1. Cu3Y3Sb4 [I-43d], electrons: HSE06 + SOC Seebeck coefficient S at T = 600 K and doping concentration 1e+18 cm⁻³ -402 μV K⁻¹, Seebeck coefficient S at T = 600 K and doping concentration 1e+19 cm⁻³ -276 μV K⁻¹, Seebeck coefficient S at T = 600 K and doping concentration 1e+20 cm⁻³ -113 μV K⁻¹, Seebeck coefficient S at T = 600 K and doping concentration 1e+21 cm⁻³ -54 μV K⁻¹
2. SnGeTe2 [Pm], electrons: r2SCAN + SOC (remark: The undoped crystal's own electrons and holes change the coefficient by 10 μV/K or more up to 10¹⁸ per cm³ at 300 K, up to 10¹⁹ at 600 K and up to 10²⁰ at 900 K, and the second set's often at heavier doping and lower temperature too. Those values, of which some even have their sign reversed, hang on the gap, and on giving electrons and holes the same relaxation time. r2SCAN usually makes a gap too narrow. HSE06 gives these bands a gap of 0.16 eV) Seebeck coefficient S at T = 600 K and doping concentration 1e+19 cm⁻³ -214 μV K⁻¹, Seebeck coefficient S at T = 600 K and doping concentration 1e+20 cm⁻³ -172 μV K⁻¹, Seebeck coefficient S at T = 600 K and doping concentration 1e+21 cm⁻³ -105 μV K⁻¹